Computed values

DFT-HSE06 gives the (Y<sub>Al</sub>–N<sub>O</sub>) defect complex in corundum (alumina) (energetically preferred configuration in each charge state) (remark: the pair may not be bound; the supercell may bias an open shell's anisotropy; not checked against measurements) a (0/-1) charge transition level above the VBM at -1.5% hydrostatic volume change of 3.309 eV, a (0/-1) charge transition level above the VBM at +1.5% hydrostatic volume change of 3.254 eV, a defect level E(0/-1) − E<sub>v</sub>, (001) biaxial strain of -2% of 3.315 eV, a defect level E(0/-1) − E<sub>v</sub>, (001) biaxial strain of +2% of 3.052 eV, a thermodynamic transition level (0/-1) relative to the valence band maximum, uniaxial stress along [100] giving -1% strain, energetically preferred orientation of 3.282 eV and a thermodynamic transition level (0/-1) relative to the valence band maximum, uniaxial stress along [100] giving +1% strain, energetically preferred orientation of 3.240 eV.